Computed values

formula & symmetry & case & functional & remark & result \\
\hline
MgCdHg2Se4 & R3m & R3m order with 10% unlike pairs & N12 & doubtful: it includes the strain energy of another functional's geometry & configurational energy relative to the ordered R3m structure containing 20% unlike pairs -0.958 meV per atom \\
Ti$_2$CoPd$_2$Si$_4$ & #164 & on the lattice of Ti2CoNi2Si4 & DFT (r2SCAN) & - & average nearest-neighbour interatomic distance 2.325 Å; mean Pd-site bond distance (CN = 8) 2.414 Å \\